First-principles data

At the r2SCAN+U level, NbGaSr2O6 (#87) shows a static dielectric constant of 29.7.
At the DFT-r2SCAN level, Co2NbB (#62) (remark: only rough, in a semimetal) shows a ratio of the second-greatest to the greatest of the three principal plasma energies of 0.82.